Calculations on Sc2WRu3 (space group #65) with r2SCAN yield a Fermi-level density of states of 0.26 per eV per atom. Calculations on LaCrF6 (space group #166) with r2SCAN+U yield an average net Bader charge per La atom of 2.46 e, an average net Bader charge per Cr atom of 2.05 e and an average net Bader charge per F atom of -0.75 e. Calculations on Sr2ZnAl3 (space group #25) with r2SCAN yield an ωp of 4.45 eV, an rms band velocity at the Fermi level of 6.65 ×10⁵ m/s, a ρλ of 17.5 ×10⁻¹⁶ Ω m², a minimum plasma frequency of 3.01 eV, a max. plasma freq. of 6.34 eV and a figure of merit ρλ along the optimal transport axis of 9.17 ×10⁻¹⁶ Ω m². Calculations on TlHgRu2O8 (space group #12) with r2SCAN yield a formation energy per atom of -0.74 eV atom⁻¹.